According to HSE06, neutral Ga on the Sb site (Ga$_{\mathrm{Sb}}$) (site 2 of 6) in orthorhombic GaIn$_7$Sb$_8$ (space group Pmm2, #25) (32-atom cell) has a calculated gap between filled and empty levels of 0.000 eV.

According to WC, Mg on the Cd site (Mg$_{\mathrm{Cd}}$) in monoclinic Hg$_2$CdSTe$_2$ (space group Cm, #8) (1 in 6) has a calculated gap between filled and empty levels of 0.055 eV.

According to HSE06, Ir on the Ta site (Ir$_{\mathrm{Ta}}$) (site 2 of 2) in hexagonal Ta$_4$SrO$_{11}$ (space group P6$_3$22, #182) (1 in 8) has a calculated gap between filled and empty levels of 2.233 eV, a net spin moment of the cell of 2 μB and a largest spin moment on one atom of 0.988 μB.

According to rVV10, Si on the Ga site (Si$_{\mathrm{Ga}}$) (site 4 of 5) in trigonal Al$_3$Ga$_5$Te$_3$Se$_5$ (space group P3m1, #156) (1 in 15) has a calculated gap between filled and empty levels of 0.000 eV.

At the HSE06 level, Ti on the Zr site (Ti$_{\mathrm{Zr}}$) in cubic AlAu$_2$Zr$_3$ (space group Fd$\bar{3}$m, #227) (1 in 12) shows a calculated gap between filled and empty levels of 0.000 eV.

According to MS0, the neutral Hg vacancy (V$_{\mathrm{Hg}}$) (site 6 of 6) in monoclinic Hg$_6$CdTe$_7$ (space group Cm, #8) (42-atom cell) has a calculated gap between filled and empty levels of 0.000 eV.

At the DD-RSH-CAM level, Pt on the vanadium site (Pt$_{\mathrm{V}}$) in dreyerite (BVO) (1 in 6) shows a calculated gap between filled and empty levels of 1.685 eV, a net spin moment of the cell of 1 μB and a largest spin moment on one atom of 0.286 μB.

At the HSE06 level, the neutral Al vacancy (V$_{\mathrm{Al}}$) (site 1 of 2) in tetragonal Al$_2$GaInN$_4$ (space group P$\bar{4}$2c, #112) (32-atom cell) shows a calculated gap between filled and empty levels of 0.663 eV, a net spin moment of the cell of 3 μB and a largest spin moment on one atom of 0.499 μB.

At the PBEsol level, monoclinic Al$_2$In$_3$N$_3$P$_2$ (space group Cm, #8) shows a calculated gap between filled and empty levels of 0.000 eV.

At the HSE06 level, vanadium on the Ti site in rhombohedral SnB$_2$TiO$_6$ (space group R$\bar{3}$, #148) (1 in 4) shows a calculated gap between filled and empty levels of 1.900 eV, a net spin moment of the cell of 1 μB and a largest spin moment on one atom of 1.003 μB.

At the DSH level, Pb on the W site (Pb$_{\mathrm{W}}$) in scheelite-type barium tungstate (25% Pb) shows a calculated gap between filled and empty levels of 4.074 eV, a net spin moment of the cell of 2 μB and a largest spin moment on one atom of 0.879 μB.

According to LDA, Mg on the Pb site (Mg$_{\mathrm{Pb}}$) in tetragonal lead diselenide (space group I4/mcm, #140) (1 in 8) has a calculated gap between filled and empty levels of 0.000 eV.

According to DD-RSH-CAM, Ga on the Ti site (Ga$_{\mathrm{Ti}}$) in orthorhombic TiNaCsO$_3$ (space group Cmcm, #63) (1 in 8) has a calculated gap between filled and empty levels of 4.544 eV, a net spin moment of the cell of 1 μB and a largest spin moment on one atom of 0.861 μB.

At the HSE06 level, a neutral native H interstitial (H$_{\mathrm{i}}$) in orthorhombic PtSr$_2$H$_6$ (space group Cmce, #64) (36-atom cell) shows a calculated gap between filled and empty levels of 0.000 eV.

According to r²SCAN, a neutral As vacancy (3-fold site) in LaAs5 (space group P21/m) (36-atom cell) has a calculated gap between filled and empty levels of 0.000 eV.

At the HSE06 level, Co on the Cd site (Co$_{\mathrm{Cd}}$) in chalcopyrite cadmium tin arsenide (1 in 8) shows a calculated gap between filled and empty levels of 0.000 eV.

According to HSE06, Tl on the Al site (Tl$_{\mathrm{Al}}$) in cubic Al$_2$Ta$_3$C (space group P4$_1$32, #213) (1 in 16) has a calculated gap between filled and empty levels of 0.000 eV.

At the HSE06 level, a neutral Li interstitial in MgH6Cu3O6Cl2 (space group P-3m1) (36-atom cell) shows a calculated gap between filled and empty levels of 0.000 eV, a net spin moment of the cell of 5 μB and a largest spin moment on one atom of 0.759 μB.

According to LDA, Ir on the Cu site (Ir$_{\mathrm{Cu}}$) (site 1 of 2) in enargite-type copper selenophosphate (1 in 12) has a calculated gap between filled and empty levels of 0.000 eV.

According to HSE06+D3(BJ), I substituting for S (site 1 of 3) in TiS3 (space group P21/m) (4.17% I) has a calculated gap between filled and empty levels of 0.000 eV.

According to sX-LDA, trigonal Pt$_3$SnS$_4$Se$_4$ (space group P3m1, #156) has a calculated gap between filled and empty levels of 0.098 eV.

At the HSE06 level, Si on the Cu site (Si$_{\mathrm{Cu}}$) in stannite copper cadmium tin sulfide (space group I$\bar{4}$2m, #121) (1 in 8) shows a calculated gap between filled and empty levels of 0.000 eV.

At the CAM-B3LYP level, S on the O site (S$_{\mathrm{O}}$) (next to 2 Fe and 2 Ti) in triclinic iron dititanate (space group P$\bar{1}$, #2) (1 in 20) shows a calculated gap between filled and empty levels of 4.903 eV, a net spin moment of the cell of 0.000 μB and a largest spin moment on one atom of 3.534 μB.

According to AM05, trigonal Al$_5$InAs$_2$Sb$_4$ (space group P3m1, #156) has a calculated gap between filled and empty levels of 0.030 eV.